DFT results

hexagonal Ce2Ni7 was studied in r²SCAN, where its magnetic moment equals 0.05 μB per atom. Experiment gives Ce2Ni7 (P63/mmc) a saturation moment per atom of 0.0289 μB. Within r2SCAN+U, CaMn2O4 (No. 57) is found to have a magnetic moment of 0.00 μB per atom. Within r²SCAN, Sc7As2Te2 (Imm2) is found to have a magnetic moment of 0.00 μB per atom. Within r2SCAN+U, Ba3Fe2TiO9 (No. 164) is found to have a magnetic moment of 0.20 μB per atom. Sc2RhPuO8 (No. 65) was studied in r2SCAN+U, where its magnetic moment equals 0.00 μB per atom. CsSrNpCl6 (No. 163) was studied in r2SCAN+rVV10, where its magnetic moment equals 0.44 μB per atom. MnCr2VO6 (P1) was studied in r2SCAN+U, where its magnetic moment equals 0.00 μB per atom. Within r²SCAN, Ti3VCo2 (No. 123) is found to have a magnetic moment of 0.08 μB per atom.